Relaxed structures from a DFT study of these cases:
- bulk wurtzite Zn0.67Mg0.33O; ordered alloy with zigzag chains of the rarer cation, stress-free
- bulk fcc Au; stress-free
- a shorted capacitor of wurtzite Zn0.67Mg0.33O (0001) between Au(111) electrodes; 8 cation planes thick, ordered alloy with zigzag chains of the rarer cation, fcc Au strained to fit the film, abrupt single-domain model

They can include metastable forms, forms that only their symmetry keeps from distorting, and reference structures, such as a clean host or a free molecule. Many lattices were held, and may come from another functional. Learned potentials proposed many of the starting structures, and made any amorphous part.

A periodic stack of film and electrode (20 Au, 8 Mg, 24 O and 16 Zn atoms), relaxed in r2SCAN+rVV10 with its third lattice vector free:
68
Lattice="5.6074 0 0 -2.8037 4.8578 0 -1.601 2.2511 33.3805" pbc="T T T"
O 2.642 1.575 1.851
O 2.654 4.82 1.95
O -0.163 3.204 1.959
Zn 4.49 1.581 2.502
Zn 1.721 3.181 2.497
Mg -1.081 4.836 2.508
O 4.509 1.573 4.488
O 1.716 3.197 4.485
O -1.101 4.824 4.481
Zn 2.644 1.58 5.087
Zn -0.159 3.196 5.061
Mg 2.638 4.817 5.067
O 2.669 4.807 7.041
O 2.659 1.563 7.071
O -0.145 3.193 7.054
Zn 4.536 1.568 7.645
Zn 1.727 3.191 7.644
Mg -1.079 4.804 7.642
O 4.538 1.55 9.636
O 1.732 3.188 9.635
O -1.092 4.797 9.616
Zn 2.66 1.555 10.208
Zn -0.144 3.182 10.21
Mg 2.661 4.796 10.241
O 2.677 1.543 12.201
O -0.127 3.187 12.202
O 2.702 4.794 12.212
Zn 4.551 1.56 12.778
Zn 1.748 3.17 12.778
Mg -1.044 4.793 12.822
O 4.539 1.547 14.767
O 1.735 3.173 14.767
O -1.078 4.788 14.806
Zn 2.677 1.567 15.372
Zn -0.126 3.152 15.373
Mg 2.647 4.788 15.367
O 2.666 4.792 17.339
O 2.689 1.566 17.361
O -0.111 3.155 17.365
Mg -1.06 4.788 17.879
Zn -1.054 1.548 18.06
Zn 1.754 3.179 18.066
Au 0.367 2.383 20.386
Au 3.171 2.429 20.365
Au 1.738 4.833 20.373
Au -1.038 4.836 20.597
Au -0.998 1.615 22.99
Au 1.812 1.624 23.031
Au -2.398 4.04 23.033
Au 0.411 4.042 23.037
Au 1.843 3.184 25.513
Au -2.369 5.614 25.488
Au -0.971 3.181 25.57
Au 0.431 5.61 25.573
Au 0.659 2.262 27.94
Au 2.066 4.722 27.962
Au 3.437 2.266 28.075
Au -0.759 4.681 28.067
Au 1.022 3.719 30.357
Au -1.822 3.752 30.546
Au -3.148 6.199 30.483
Au -0.327 6.126 30.563
O 2.942 3.826 32.752
O 0.072 5.484 32.772
O -2.735 7.039 32.777
Zn 1.032 3.829 33.211
Zn -1.783 5.451 33.362
Mg 1.024 7.069 33.368
